compound & symmetry & system & theory & calculated band gap [eV] \\
\hline
InIr2Zr & I4/mmm & (100)-oriented surface, 4.3 Å film & HSE12s+SOC & 0.00 \\